DFT results

Q: What does r2SCAN+D4 give for rock-salt BiGd?
A: The largest local magnetic moment (spin contribution) is 6.795 Bohr magnetons.